Calculated properties

Calculations on Zr2Zn3Ge in Pmm2 with r2SCAN yield a V/N of 17.0 Å3/atom. Calculations on Li6ZrSn in Amm2 with PBEsol yield a bulk modulus B of 29 GPa. Calculations on CdSn2I4Br2 in C2/m with rVV10 yield a theoretical density of 4.985 g/cm3, an average nearest-neighbor distance of 3.030 Å, an a-axis length of 15.13 Å, a b lattice parameter of 4.386 Å, a c-axis length of 10.51 Å and a lattice parameter β (conventional cell) of 103.8 deg. With PBEsol, we obtain for Ga2Ir2Gd in I4/mmm, no. 139 (-1% uniaxial strain along [001]) an electronic density of states near the Fermi level (within about 0.2 eV) of 0.516 states/eV per atom, a spin polarization P close to the Fermi level of -14.56 %, a largest on-site spin moment of 7.026 μ_B, an E(ε) − E(0) of 0.724 meV atom⁻¹ and an axial stress under uniaxial loading (tensile positive) of -1.450 GPa. With r2SCAN, we obtain for Al5C3N in P63mc, no. 186 (-1.5% biaxial strain in the (10-10) plane) an E(ε) − E(0) of 6.344 meV atom⁻¹ and a mean biaxial stress (tension positive) of -6.122 GPa. With MS0, we obtain for K2I3Cl in P-1, no. 2 (remark: doubtful: it includes the strain energy of another functional's geometry) a mixing energy relative to KCl2 and KI2 in the C2/m structure of 16.24 meV atom⁻¹. Calculations on ZnCd2MgSO3 in Pm, no. 6 (+0.8% uniaxial strain along [010]) with HSE06 yield a V/N of 15.9 Å3/atom. Calculations on Cs2Li4AsSb in Pmm2 with PBEsol yield a formation energy per atom of -0.58 eV per atom.